Simulation summary

[DFT (r2SCAN)] cadmium telluride CdTe, substitutional Sb impurity at the Cd site (SbCd), charge +1, atom: Te with 3 Cd at 2.89 Å and 1 Sb at 2.97 Å, 3.0 Å from the defect: net Bader charge on Te in the ground state = -0.54 e, Bader charge difference Δq of Te (defective minus pristine crystal) = 0.06 e